α-cristobalite SiO<sub>2</sub>(101) surface with 4.9 single silanol groups per nm², band of the Si-O stretch of OH bonded to Hf and Si (mixed with the torsion of OH bonded to Si; 2 modes per cell) at the reacting site before the step Hf-O-H* + ZrCl4 → Hf-O-ZrCl3* + HCl (earlier: HfCl4 binds at O-H and loses Cl as HCl, then H2O replaces the grafted group's Cl with OH, releasing HCl (three times)), 1.6 nm² surface cell; r2SCAN+rVV10 (remark: such values missed their lab check in r2SCAN+rVV10); minimum harmonic wavenumber among the band's modes 839 cm⁻¹; ω<sub>harm</sub> (highest mode of the band) 857 cm⁻¹; vibrational wavenumber (harmonic, probing field normal to the surface) 855 cm⁻¹; ω<sub>harm</sub> (E ∥ surface) 842 cm⁻¹